{"formula": "polar orthorhombic Hf0.5Zr0.5O2 (space group 29) with a cation-site Ce fraction of 6.25%", "case": "(001) film, -3% epitaxial strain, one Hf15Zr15Ce2O64 SQS supercell", "xc": "r2SCAN+rVV10", "mean Bader net atomic charge on cerium [e]": 2.40, "mean Bader net atomic charge on hafnium [e]": 2.72, "mean Bader net atomic charge on zirconium [e]": 2.68, "mean Bader net atomic charge on oxygen [e]": -1.34}
{"formula": "polar orthorhombic (Pca21) HfO2 with Ce on 6.25% of the cation sites", "case": "clamped to the polar phase's (111) plane at 0% biaxial strain, in its own lowest orientation, one quasi-random Hf30Ce2O64 cell", "xc": "r2SCAN+rVV10", "mean Bader net atomic charge on cerium [e]": 2.41, "mean Bader net atomic charge on hafnium [e]": 2.73, "mean Bader net atomic charge on oxygen [e]": -1.36}
{"formula": "polar orthorhombic ZrO2 (space group 29) with a cation-site Ce fraction of 6.25%", "case": "(001) film, -1% epitaxial strain, one Zr30Ce2O64 SQS supercell", "xc": "r2SCAN+rVV10", "mean Bader net atomic charge on cerium [e]": 2.41, "mean Bader net atomic charge on zirconium [e]": 2.69, "mean Bader net atomic charge on oxygen [e]": -1.34}
{"formula": "non-polar orthorhombic (Pbcn) HfO2 with Ce on 12.5% of the cation sites, with the dopants filling adjacent cation planes in turn, normal to the polar phase's c axis", "case": "σ = 0, Hf28Ce4O64 supercell", "xc": "r2SCAN+rVV10", "mean Bader net atomic charge on cerium [e]": 2.44, "mean Bader net atomic charge on hafnium [e]": 2.74, "mean Bader net atomic charge on oxygen [e]": -1.35}
{"formula": "polar orthorhombic ZrO2 (space group 29) with a cation-site Ce fraction of 12.5%", "case": "(111) film, +2% epitaxial strain, one Zr28Ce4O64 SQS supercell", "xc": "r2SCAN+rVV10", "mean Bader net atomic charge on cerium [e]": 2.41, "mean Bader net atomic charge on zirconium [e]": 2.69, "mean Bader net atomic charge on oxygen [e]": -1.33}
{"formula": "HfO2, tetragonal, S.G. P42/nmc, 25% of cation sites occupied by Ce", "case": "zero stress, one Hf24Ce8O64 special quasirandom structure (SQS)", "xc": "r2SCAN+rVV10", "remark": "the tetragonal cell is distorted, and is tetragonal only on average", "mean Bader net atomic charge on cerium [e]": 2.42, "mean Bader net atomic charge on hafnium [e]": 2.73, "mean Bader net atomic charge on oxygen [e]": -1.33}
{"formula": "antipolar orthorhombic (Pbca) ZrO2 with Ce on 9.38% of the cation sites", "case": "stress-free, one quasi-random Zr29Ce3O64 cell", "xc": "r2SCAN+rVV10", "mean Bader net atomic charge on cerium [e]": 2.41, "mean Bader net atomic charge on zirconium [e]": 2.69, "mean Bader net atomic charge on oxygen [e]": -1.33}